DFT results

Pb2ZrTiO6 (R3m), interstitial Cu; DD-RSH-CAM (remark: this charge state isn't settled); closest copper–oxygen distance, charge state +3 1.86 angstrom; closest copper–oxygen distance, charge state +2 1.95 angstrom; closest copper–oxygen distance, charge state +1 2.11 angstrom; closest copper–oxygen distance, charge state -1 1.94 angstrom
gaseous InMe2(OAc), name: (acetato)dimethylindium; PBE0-D3(BJ)//ωB97X-D3(BJ) (remark: not checked against measurements); vertical IP 9.45 eV; ionization energy (adiabatic) 8.50 eV; EA (adiabatic, to the rearranged anion) 0.26 eV; vertical electron detachment energy of the rearranged anion 1.74 eV
interstitial Ru atom in amorphous hydrogenated silicon carbonitride, a-SiCN:H, containing 21 at.% H, charge state 0, averaged over cells; r2SCAN (remark: the glass is a bond-switching model; the guest binds to a flaw of the glass in some cells); q$_{Bader}$(Ru) at the starting point of migration -0.24 e; total magnetization at the starting point of the migration path 0 μB; d$_{NN}$(Ru) in the initial state of migration 1.77 angstrom; lattice strain energy of the amorphous network before the migration jump -0.94 eV
amorphous HfO2 with 6.7 OH per nm², tricarbonyl(trimethylenemethane)ruthenium adsorbed, 1.19 nm² cell; transition-state theory on ωB97M-V//r²SCAN+rVV10 (remark: not checked against measurements; one patch of a glass that a learned potential made); E$_a$(molecular desorption, 250 °C) in the Arrhenius rate law 0.82 eV; decadic logarithm of the molecular desorption rate constant in s⁻¹ at 150 °C 7.2; decadic logarithm of the molecular desorption rate constant in s⁻¹ at 250 °C 9.1; decadic logarithm of the molecular desorption rate constant in s⁻¹ at 350 °C 10.3; decadic logarithm of the molecular desorption rate constant in s⁻¹ at 450 °C 11.2
gas-phase conversion of RhCl(CO)$_2$ to Rh(SiCl$_3$)(CO)$_2$ via silylation by SiHCl$_3$ with release of HCl; PBE0-D3(BJ) on a saddle from the learned potential OrbMol-v2 (remark: not checked against measurements; DFT didn't confirm this saddle); electronic energy change from the separated reactants to the transition structure on the singlet potential energy surface 109.8 kJ mol⁻¹
Ge(001)-2×1, otherwise covered with H, at −3.0% in-plane strain, reaction Cl* + H* → HCl(g) (recombinative desorption) with one atom from each of two neighbouring top atoms that aren't dimerised (GeH-Cl and GeH-H), surface cell area 2.41 nm²; HSE06-D3(BJ)//r²SCAN+rVV10 (remark: r2SCAN+rVV10 missed its lab check on barriers; a lower path may exist); activation energy 1.99 eV; ΔE‡_rev (adsorbed products) 1.65 eV
conversion of surface-bound Al(CH$_3$)$_3$Cl and WCl$_4$ into surface-bound Al(CH$_3$)$_2$Cl and W(CH$_3$)Cl$_4$ on W(110); r²SCAN+rVV10//rev-vdW-DF2 (remark: the same calculation in rev-vdW-DF2 missed its lab check; a bond is so stretched that an adsorbate may be little more than its pieces; the barrier may be far too high, as the path may not begin at the reactant's lowest pose; the path may not begin at the reactant's pose; only an estimate, as no saddle converged); barrier height from the separately adsorbed reactants 2.00 eV
B-doped monoclinic ZrO$_2$ (P21/c) with B on 6.25% of cation sites and charge-compensating vacancies on 1.56% of O sites, cell and ions relaxed to zero stress, single Zr$_{30}$B$_2$O$_{63}$ SQS cell; r²SCAN+rVV10 (remark: not checked against measurements); average high-frequency dielectric constant ε$_∞$ 4.70
clean α-Al$_2$O$_3$(0001) surface, C atom (in CH3Cl2Si; bonded to 3 H and Si) of reacted SiMeCl3 (split into CH3Cl2Si (on Al and O) and Cl (on Al)), 0.73 nm⁻² coverage; r²SCAN ΔSCF on r²SCAN+rVV10 geometries (remark: not checked against measurements; other products may be lower); core-level C 1s binding-energy shift (relative to C bonded to 3 H and Si in gaseous SiMeCl3) -1.88 eV; initial-state part of the C 1s shift (relative to C bonded to 3 H and Si in gaseous SiMeCl3) -0.89 eV; final-state (screening) part of the C 1s shift (relative to C bonded to 3 H and Si in gaseous SiMeCl3) -0.99 eV
amorphous In-Ga-Zn oxide (In:Ga:Zn = 3:1:2), interstitial H (charge 0; as H on metal; nearest metals Zn at 1.7 Å, In at 2.6 Å, In at 2.7 Å, Zn at 3.0 Å and Ga at 3.0 Å); LAK on r²SCAN geometries (remark: not checked against measurements; a learned potential made the glass; the structure isn't a minimum in HSE06; this form is never the stable one in HSE06); In, Ga and H hyperfine-induced ESR width (SD of the full spectrum about its centre) 20.3 mT; standard deviation of the full EPR spectrum due to In, Ga and H hyperfine splittings excluding the largest-contributing nucleus 9.5 mT; spin delocalization (participation ratio, fraction of the ~170-atom cell) 0.035
gaseous InO2, name: indium dioxide; ωB97M-V//ωB97X-D3(BJ) (remark: not checked against measurements; a ground state's spin is unsure; spin-contaminated); ionization energy (adiabatic) 9.45 eV
4-layer stack of BN in Ab Bc Ab Ba stacking, stacking notation starts at the bottom, capitals mark anions; rev-vdW-DF2 with spin-orbit coupling (remark: not checked against measurements); E$_{VBM}$ − E$_{vac}$ (top-side vacuum, k at 0.95 of Γ→K) -6.040 eV; layer 1 contribution to the VBM (layers counted from the bottom) 0.00 %; layer 2 contribution to the VBM (layers counted from the bottom) 0.00 %; layer 3 contribution to the VBM (layers counted from the bottom) 36 %; layer 4 contribution to the VBM (layers counted from the bottom) 63 %; vacuum-aligned CBM at M (top-side vacuum reference) -1.739 eV
the gas-phase reaction ZnH(NMe2) → ZnH + NMe2; PBE0-D3(BJ) (remark: not checked against measurements); bond dissociation enthalpy, ΔH_298 274.8 kJ mol⁻¹; reaction entropy at 298 K and 1 bar 160 J/(mol K)
hydroxyl-covered anatase TiO$_2$(001) with a terminal OH density of 4.7 × 10¹⁴ cm⁻², C atom (bonded to 3 H and Si; one of 3 alike) of intact adsorbed SiMe3(NMe2), 0.78 nm⁻² coverage; PBEsol ΔSCF on r²SCAN+rVV10 geometries (remark: not checked against measurements; the real surface's full reconstruction is left out; at best metastable, as a reacted form is lower); C 1s CLS (reference: C bonded to 3 H and 1 Si in gaseous TMSDMA) -0.47 eV
initially bare GaN(10-10), after adsorbing 12.2 F per nm², reaction HF(g) → F(surface) + 1/2 H2(g), 0.99 nm² cell; rev-vdW-DF2//r²SCAN+rVV10 (remark: not checked against measurements; a rebuilt layer, which a real surface needn't reach); mean reaction energy between zero coverage and this coverage -0.40 eV
CH$_3$/t-WSi$_2$(112) (Si-terminated); r²SCAN+rVV10//rev-vdW-DF2 (remark: the same calculation in rev-vdW-DF2 missed its lab check on binding energies); adsorption Gibbs free energy ΔG$_{ads}$(T, p) at T = 200 °C and p = 10 Pa, harmonic approximation -1.63 eV; adsorption Gibbs free energy ΔG$_{ads}$(T, p) at T = 300 °C and p = 10 Pa, harmonic approximation -1.39 eV; adsorption Gibbs free energy ΔG$_{ads}$(T, p) at T = 400 °C and p = 10 Pa, harmonic approximation -1.16 eV